Computed values

formula; space group; functional; remark; result
BaCuAs2 (001); #63; r²SCAN+rVV10; -; surface energy 0.72 J/m²
CrIrSb4C6O6F26; #1; r²SCAN+rVV10; the magnetic order is undecided; magnetic moment 0.07 μB per atom